Simulation summary

AlSeI in Pnma; r²SCAN+rVV10; formation energy per atom: -0.89 eV per atom